Computed values

Np$_{3}$GaNa$_{4}$S$_{8}$ (R$\bar{3}$m, #166) by DFT-HSE06 → calculated E$_{g}$ 0.00 eV
KNaTiBr6 (P312) by DFT-HSE06 → calculated E$_{g}$ 2.85 eV
PtCo$_{4}$Ti (F$\bar{4}$3m, #216) by DFT-HSE06 → calculated E$_{g}$ 0.00 eV
VOF (Pnma) by r²SCAN+U → calculated E$_{g}$ 1.46 eV
MnNiCl$_{4}$ (P2/m, #10) by DFT-HSE06 → calculated E$_{g}$ 3.61 eV
tetragonal Ruddlesden–Popper Ni$_{3}$La$_{4}$O$_{10}$ by DFT-HSE06 → calculated E$_{g}$ 0.00 eV
HgCs$_{2}$BrCl$_{3}$ (Immm, #71) by DFT-HSE06 → calculated E$_{g}$ 2.09 eV
PdClF$_{3}$ (P1, #1) by DFT-HSE06 → calculated E$_{g}$ 0.53 eV
Re$_{2}$BiO$_{6}$ (C2/c, #15) by DFT-HSE06 → calculated E$_{g}$ 0.00 eV
K2NiF4-type FeK$_{2}$F$_{4}$ by GW (G₀W₀@r²SCAN) → calculated E$_{g}$ 4.71 eV
TiO$_{2}$ (I4/mmm, #139) by DFT-HSE06 → calculated E$_{g}$ 3.11 eV [experiment: TiO2 (phase not stated): band gap 3.04 eV]
SrRu2Ga2C (P4/mmm) by DFT-HSE06 → calculated E$_{g}$ 0.00 eV